DFT results

a-SiO2 with 4.1 surface OH sites per nm², band of the Si-O stretch of O bonded to Hf and Si (mixed with the antisymmetric Hf-O stretch of O bonded to Hf and Si; Si-O stretch of OH bonded to Si; the lower in wavenumber of 2 such; one mode per cell) at the reacting site after the step O-H* + O-HfCl3* → (O)2HfCl2* + HCl (earlier: HfCl4 binds at O-H and loses Cl as HCl), 1.5 nm² cell
functional: r2SCAN+rVV10
remark: not checked against measurements; one small patch, and a learned potential made the glass; the product may have lower forms
IR intensity per cell with the field normal to the surface: 2.0 km/mol

clean Si(111)-2×2 with adatoms, band of the antisymmetric Si-H stretch of SiH3 bonded to Si (4 modes per cell) at the reacting site after the step Si2H6(g) → SiH3* + SiH3* (at an adatom and the nearest rest atom (bare Si and bare Si)), 1.5 nm² cell
functional: rev-vdW-DF2
remark: not checked against measurements; the product may have lower forms
IR intensity per cell with the field normal to the surface: 1.5 km/mol